Calculations on the neutral Si vacancy (site 1 of 3) in Ge3 Si2 Sn1 (Cm) (36-atom cell, from the pure elements) with PET-OMat-S (machine-learned potential) yield an E_form of 1.73 eV.

With r2SCAN, we obtain for Co2 Ir1 Ni1(110) (Pmmm) (6.3 Å film) (remark: not the ground state) a magnetic moment per atom of 1.42 μB per atom.

With PBEsol, we obtain for B20 nickel monosilicide(001) (P2_13) (9.0 Å film) (remark: doubtful: it includes the strain energy of another functional's geometry) a surface energy per unit area of 1.18 J/m².

Calculations on β-trigermanium tetranitride (P6_3/m) with r2SCAN (remark: doubtful: it includes the strain energy of another functional's geometry) yield an enthalpy of formation of -0.17 eV per atom. In the lab, Ge3N4 (phase not stated) shows a formation enthalpy of -15.1 kcal/mol (298 K).

Calculations on the (11-20) surface of MgGeN2 (P3m1) (8.0 Å film) with revPBE+D3(BJ) yield an E_vac − E_VBM of 4.53 eV.

Calculations on a sheet of rhombohedral indium(II) selenide (1 layer) with LDA yield an enthalpy of formation of -0.44 eV per atom.

With PBE, we obtain for the (110) surface of Heusler Co2MnSi (Fm-3m) (5.9 Å film) an E_vac − E_F of 4.71 eV.

With r2SCAN, we obtain for the (001) surface of AlCu (Pmmn) (20.7 Å film) (remark: doubtful: it includes the strain energy of another functional's geometry) a surface energy per unit area of 1.47 J/m².

With HSE06, we obtain for HfTiV2O8 (Cm) a magnetic moment per atom of 0.17 μB per atom.

Calculations on a neutral Mn interstitial in Cd1 Li2 Mn3 O8 (R-3m) (28-atom cell) with PBE (remark: doubtful: the moment doesn't fit the electron count, so bands are partly filled on this k-mesh) yield a computed largest energy gap near the Fermi level of 0.461 eV and a computed gap between the highest occupied and lowest unoccupied levels of 0.000 eV.

With HSE03, we obtain for a sheet of ordered In0.5Ga0.5Se (P-3m1) (1 layer) (remark: doubtful) an EA of 4.13 eV.

With MACE-MPA-0 (machine-learned potential), we obtain for neutral antisite Se on the W sublattice in Mo1 S2 Se2 W1 (P-6m2) (24-atom cell, from the pure elements) (remark: doubtful: it includes the strain energy of another functional's geometry) an E_form of 4.96 eV.

With PET-OMat-S (machine-learned potential), we obtain for the neutral As vacancy (site 1 of 5) in ordered In0.8Al0.2As (Cm) (30-atom cell, from the pure elements) an E_form of 3.10 eV.

Calculations on a sheet of ordered PtSe0.25S1.75 with HSE06@PBE yield a computed E_gap of 2.37 eV.

Calculations on a sheet of aluminum chloride oxide (Pmmn) (2 layers) with rev-vdW-DF2 yield an E_vac − E_VBM of 8.00 eV.

With WC, we obtain for a neutral Ga-on-Te antisite in a sheet of GaTe (36-atom cell) a largest single-site spin moment (m_max) of 0.223 μ_B.

Calculations on the neutral Si vacancy in beta-trisilicon tetranitride (P6_3/m) (28-atom cell) with PBEsol (remark: doubtful: the moment doesn't fit the electron count, so bands are partly filled on this k-mesh) yield a cell spin magnetic moment of 3.694 μ_B and a largest single-site spin moment (m_max) of 0.652 μ_B.

Calculations on B2 AlPt(110) (10.8 Å film) with PBE yield an E_vac − E_F of 4.64 eV.

Calculations on substitutional Si on the Sb site (next to 1 Al and 3 Ga) in Al2 Ga1 Sb3 (P3m1) (1 in 12) with revTPSS (remark: doubtful: it includes the strain energy of another functional's geometry) yield a substitution energy E_sub of 0.91 eV.

With AM05, we obtain for MnP-type rhodium monogermanide(100) (5.7 Å film) (remark: doubtful: it includes the strain energy of another functional's geometry) a surface energy per unit area of 2.26 J/m².

Calculations on a neutral Cu interstitial in Hg1 Se1 Te2 Zn2 (P3m1) (24-atom cell, from the pure elements) with PBE+D3 (remark: doubtful: it includes the strain energy of another functional's geometry) yield an E_form of 2.06 eV.

With PBEsol, we obtain for the (001) surface of HfTa2C3 (Immm) (19.2 Å film) an electronic DOS in a window of about ±0.2 eV centered on the Fermi energy of 0.284 states/eV per atom.

Calculations on substitutional Cd on the Au site (next to 5 In and 3 Sn) in Au2 In3 Sn1 (R-3m) (8.33% Cd) with r2SCAN yield an electronic DOS in a window of about ±0.4 eV centered on the Fermi energy of 0.318 states/eV per atom.

With r2SCAN+D3(BJ), we obtain for a sheet of Ga4 S2 Se1 Te1 (Cm) (2 layers) an energy of cleavage of 0.27 J/m².